Calculated properties

orthorhombic Ta6Mo5Fe (Immm, orthorhombic); DFT-r2SCAN (remark: the magnetic order is undecided); maximum local magnetic moment 1.64 μ_B; μ_0M_s 0.00 T; absolute spin polarisation at the Fermi level 0.00 %; E(lowest non-FM order) − E(FM) -4 meV per magnetic atom